First-principles data

[r²SCANh] trigonal WAl2O6 [P-31m, #162]: calculated E_gap = 3.7 eV
[HSE] orthorhombic MoNa3N3 [Cmc2_1, #36]: calculated minimum direct band gap = 2.64 eV
[r²SCAN+rVV10] BiCu2InTe4 [R-3m]: mean atomic volume = 30 Å³/atom
[r²SCAN+U] T′-phase neodymium cuprate: enthalpy of formation = -2.9 eV per atom
[r²SCAN+U] monoclinic nickel manganite [Cm, #8]: mass density = 5.16 g/cm3, formation energy with respect to competing phases = 46 meV atom⁻¹
[r²SCAN] monoclinic ZrGe2N4 [P2_1/m, #11]: mean atomic volume = 14 Å³/atom
[r²SCAN+rVV10] triclinic SiB2O5 [P-1, #2], no spin: enthalpy of formation = -2.7 eV per atom
[r²SCAN] tetragonal Pd2CaBaO5 [P4/nbm, #125]: mean atomic volume = 14 Å³/atom
[r²SCAN+U] (210) aeschynite-type WCrDyO6 surface: surface energy = 1.4 J/m^2
[r²SCAN] monoclinic Sr5O3 [P2_1/m, #11]: mass density = 3.88 g/cm3, formation energy with respect to competing phases = 60 meV atom⁻¹, energy of cohesion = 4.36 eV per atom, total density of states (TDOS) at EF = 0.28 per eV per atom
[r²SCAN] tetragonal V2Hf6Ge [I4/mcm, #140]: enthalpy of formation = -0.1 eV per atom
[r²SCAN] ScRhCu2 [P4]: mean atomic volume = 14 Å³/atom
[r²SCAN] tetragonal dicobalt nitride [P-4m2, #115]: enthalpy of formation = 0.2 eV per atom
[r²SCAN+U+rVV10] monoclinic Mo2NiO7 [C2/c, #15] (remark: the magnetic order is undecided): magnetic moment per atom = 0.2 μB per atom
[r²SCAN+rVV10] Co2O2(TeO3) [C2/c]: enthalpy of formation = -1.2 eV per atom
[r²SCAN] (0001) hexagonal ZnMn3Nb3Si2 surface [P-62m, #189]: surface energy = 2.3 J/m^2
[r²SCAN] rhombohedral Ti3MgO6 [R3, #146], no spin: mass density = 4.28 g/cm3, energy of cohesion = 6.45 eV per atom, total density of states (TDOS) at EF = 0.543 per eV per atom
[r²SCAN] (01-14) trigonal Al6CuPd3Fe2 surface [P-3m1, #164]: surface energy = 1.5 J/m^2
[r²SCAN+U] orthorhombic Mn2CoZnMgLiO8 [P2_12_12_1, #19]: incompressibility = 161 GPa
[r²SCAN+rVV10] orthorhombic Ga2O5Se [Pbcm, #57]: mean atomic volume = 14 Å³/atom
[r²SCAN] orthorhombic zirconia [Pbcn, #60], no spin: enthalpy of formation = -3.7 eV per atom [measured: ZrO2 (phase not stated): formation enthalpy = -1080 kJ/mol (298 K)]
[r²SCAN+DMFT at 600 K with a fixed double counting, paramagnetic] orthorhombic MnTaB2 [Pnma, #62], double counting: fixed, bands: r2scan, kelvin: 600: band gap of the paramagnetic state from DMFT = 0.0 eV, ratio of the DMFT effective mass to the band mass = 1.30, DMFT Sommerfeld coefficient per mole of formula units = 6.3 mJ/(mol K²), long-time μ_loc (DMFT) = 0.31 μB, largest DMFT instantaneous on-site magnetic moment (z component) = 1.89 μB
[r²SCAN] orthorhombic AlGa2Ho4Si2 [Cmcm, #63] (remark: 4f moments left out; the magnetic order is undecided): magnetic moment per atom = 0.0 μB per atom
[r²SCAN] (01-1) triclinic AlNiCo3Si3 surface [P1, #1], no spin: surface energy = 2.2 J/m^2